First-principles data

formula  system  theory  remark  preferred charge state for a Fermi level at the Ge valence-band edge [e]  q(E_F = E_C), Ge [e]
interstitial O near the interface of HfO2 on Ge(001)  0.5 Å into the Ge from interface 1, the upper (001) face of Ge against HfO2, bonded to 2 Ge at charge +2, bonded to 1 Ge + 1 Hf at charge -2  HISS  one site in one model; shallow levels aren't counted; includes a wider rearrangement of the stack  2  0.00
interstitial H near the Ge(111)/GeO2 interface  on the a-GeO2 side, 1.5 Å from interface 1, bonds to O: 1 at charge +1, 1 at charge -1  HSE06  one site in one model; shallow levels aren't counted; the H stays a proton, with its electrons on the stack's own atoms  1  -1